DFT results

Crystal & Space group & Case & Functional & Remark & Result \\
\hline
Mn3Cu & Pmmn & -0.75% uniaxial strain along [001] & DFT-r2SCAN & doubtful & electronic density of states near the Fermi level (within about 0.2 eV) 0.751 states/eV per atom; DOS spin polarization near EF -36.08 %; maximum local spin moment 2.887 Bohr magnetons \\
ZrIrPb & P-62m & - & optB86b-vdW & - & electronic density of states near the Fermi level (within about 0.2 eV) 0.216 states/eV per atom \\
Fe7InN2 & P4/mmm & - & SOGGA & doubtful & electronic density of states near the Fermi level (within about 0.2 eV) 0.960 states/eV per atom \\
Nb2Si2CGe3 & Cmm2 & using the Pb2Si2CGe3 cell parameters & DFT-HSE06 & - & electronic density of states near the Fermi level (within about 0.2 eV) 0.481 states/eV per atom \\